Computed values

Q: What does PBEsol give for CsRbThSrS4 (space group P2/m)?
A: The Hill-averaged shear modulus GH is 21.94 GPa, the E_VRH is 55.43 GPa, the Poisson's ratio from the Hill-averaged bulk and shear moduli is 0.263, the aggregate compressional wave velocity VP is 3.876 km/s and the polycrystalline transverse sound velocity is 2.197 km/s.

Q: What does r2SCAN give for InGaV2O8 (space group C2/m)?
A: The computed band gap is 3.54 eV.

Task: estimate the PET-OMAD-S (machine-learned potential) result for BaCuZn2 (space group R3m).
Answer: formation energy from the elements -0.14 eV atom⁻¹

Task: estimate the PET-OMAD-S+D3(BJ) (machine-learned potential) result for chalcopyrite MgSiAs2 (space group I-42d) (-0.8% biaxial strain in the (100) plane).
Answer: orientation-averaged phonon thermal conductivity at room temperature 5.493 W m-1 K-1, lattice thermal conductivity κ⊥ (normal to c) at room temperature 5.647 W m-1 K-1, lattice thermal conductivity parallel to c (300 K) 5.184 W m-1 K-1 and directionally averaged lattice thermal conductivity at room temperature without isotope scattering 5.533 W m-1 K-1

Task: estimate the r2SCAN result for GeSi4C4Sn (space group I-4) (uniaxial strain ∥ [001]: -0.75%).
Answer: lowest ω_opt(Γ) (< 0 if imaginary) 179.3 cm⁻¹, orientation-averaged phonon thermal conductivity at room temperature 79.00 W m-1 K-1, lattice thermal conductivity κ⊥ (normal to c) at room temperature 79.61 W m-1 K-1, lattice thermal conductivity parallel to c (300 K) 77.77 W m-1 K-1 and directionally averaged lattice thermal conductivity at room temperature without isotope scattering 88.78 W m-1 K-1

Q: What does HSE06 give for Co2Ni2AsP (space group Imma)?
A: The formation energy from the elements is -0.23 eV atom⁻¹.

Task: estimate the r2SCAN result for NaPtPS2O2 (space group Ima2).
Answer: formation energy from the elements -1.18 eV atom⁻¹

Task: estimate the PBEsol+DMFT result for CsCl-type ruthenium aluminide.
Answer: highest long-lived on-site d-electron moment in the paramagnetic (PM) phase 0.144 μB, maximum equal-time d-shell moment 1.409 μB and quasiparticle mass renormalization 1.199